Computed values

formula, symmetry, system, theory, volume [Å³ per atom]
Zn4SeS2Te, Cm, under uniaxial strain of +1.2% in the [100] direction, PET-OMat-S (machine-learned potential), 23
Ta2CN, P3m1, -, PET-OMat-S (machine-learned potential), 14
CsRbK4Te2H2, I4/mmm, -1.5% uniaxial strain along [110], AM05, 33
ZrRuSb, F-43m, -, GGA-PBEsol, 21